Simulation summary

ordered Ge₀.₅Si₂.₅N₄ in Pm, monoclinic, O_N defect (site 6 of 8), substitution level 1/16 by SevenNet-l3i5 (machine-learned potential) -> energy of substitution -0.8 eV
hexagonal WN in P-6m2, hexagonal, C_N defect, substitution level 1/18 by LAK (remark: doubtful: it includes the strain energy of another functional's geometry) -> energy of substitution -0.6 eV